Computed values

[HSE] Na2PbHgCl6 in R3, -0.75% uniaxial strain along [1-100]: calculated band gap = 3.36 eV